Calculated properties

Compound, Case, Method, Remark, Result
TMS-functionalized α-cristobalite SiO₂(101) with 2.4 O-TMS and 2.4 OH per nm², "C atom (in a molecule with no bond to the surface; bonded to 3 H and N; one of 6 alike) of intact adsorbed SiH(NMe2)3, coverage 0.61 per nm²", r2SCAN ΔSCF on r2SCAN+rVV10 geometries, "its lab check passed, but had no case like this; one of several forms of this termination", "C 1s binding energy (referenced to the vacuum level of the adsorbate-free surface, calibrated to one measured line) 290.33 eV"
"(2×2)-O/Ru(0001) (0.25 ML, hcp hollow)", "C atom (bonded to 3 H and Pt; C-Pt 2.12 Å) of intact adsorbed Pt(MeCp)Me3, coverage 0.99 per nm²", r2SCAN ΔSCF on r2SCAN+rVV10 geometries, "its lab check passed, but had no case like this; partly dissociated, with a bond stretched by over 18%", "binding energy of the C 1s photoemission line (zero at the Fermi level, calibrated using one measured line) 283.05 eV"
hydroxylated (001) face of anatase-phase TiO₂ bearing 4.7 terminal OH groups per square nanometer, "C atom (in C4H12NSi; bonded to 2 H, N and C; one of 2 alike) of the adsorbed product of the step O-H* + SiH2(NEt2)2 → O-SiH2(NEt2)* + HNEt2, coverage 0.78 per nm²", r2SCAN ΔSCF on r2SCAN+rVV10 geometries, "its lab check passed, but had no case like this; the real surface's full reconstruction is left out; the product may have lower forms", "C 1s binding energy (referenced to the vacuum level of the adsorbate-free surface, calibrated to one measured line) 290.62 eV"
bare Mo(110), "C atom (bonded to 3 H and Zn, and to Mo of the surface) of intact adsorbed ZnMe2, coverage 0.89 per nm²", RPBE ΔSCF on r2SCAN+rVV10 geometries, "its lab check passed, but had no case like this; at best metastable, as a reacted form is lower", "binding energy of the C 1s photoemission line (zero at the Fermi level, calibrated using one measured line) 283.34 eV"
"hydroxylated monoclinic ZrO2(001), with 7.5 bridging OH per nm²", "C atom (in C6H18N3Zr; bonded to 3 H and N; one of 6 alike) of the adsorbed product of the step O-H* + Zr(NMe2)4 → O-Zr(NMe2)3* + HNMe2, coverage 0.93 per nm²", PBEsol ΔSCF on r2SCAN+rVV10 geometries, "its lab check passed, but had no case like this; the product may have lower forms", "C 1s binding energy (referenced to the vacuum level of the adsorbate-free surface, calibrated to one measured line) 290.38 eV"
hydroxylated (1̄11) face of monoclinic-phase HfO₂ bearing 2.3 terminal and 2.3 bridging OH groups per square nanometer, "C atom (bonded to 3 H and N) of intact adsorbed HNEtMe, coverage 0.76 per nm²", PBEsol ΔSCF on r2SCAN+rVV10 geometries, "its lab check passed, but had no case like this", "C 1s binding energy (referenced to the vacuum level of the adsorbate-free surface, calibrated to one measured line) 290.52 eV"
bare (110)-oriented tungsten surface, "C atom (in C8H21N2Si; bonded to 3 H and C; one of 3 alike) of reacted SiH2(NEt2)2 (split into C8H21N2Si (on W) and H (on W)), coverage 0.67 per nm²", r2SCAN ΔSCF on r2SCAN+rVV10 geometries, "its lab check passed, but had no case like this; other products may be lower; the hole is probably overscreened in this small cell; a charge-transfer final state, so the main line may lie higher", "binding energy of the C 1s photoemission line (zero at the Fermi level, calibrated using one measured line) 285.59 eV"
"hydroxylated wurtzite ZnO(101̄0) with 3.0 terminal OH, 3.0 bridging OH and 3.0 H₂O per nm²", "C atom (in C5H7O2; bonded to O and 2 C; one of 2 alike) of reacted acetylacetone (enol) (split into C5H7O2 (on Zn) and H (on O)), coverage 0.75 per nm²", HSE06 ΔSCF on r2SCAN+rVV10 geometries, "other products may be lower; less sure, as electrons probably drifted into a level that the hole pulls down", "C 1s binding energy (referenced to the vacuum level of the adsorbate-free surface, calibrated to one measured line) 291.91 eV"